Nb migration by the interstitial mechanism in Ti2AlN (P63/mmc) was studied in r²SCAN, where its Nb magnetic moment at the saddle point equals 0 Bohr magnetons, its relaxation volume at the saddle point equals 15.9 Å³, its closest Nb-Al contact in the saddle-point configuration equals 2.49 Å and its closest Nb-Ti contact in the saddle-point configuration equals 2.50 Å.
Within PBEsol on r2SCAN geometries, Rh-site Nb (Nb_Rh) in RhAl (Pm-3m) is found to have a Nb site moment, m(Nb) of 0 Bohr magnetons.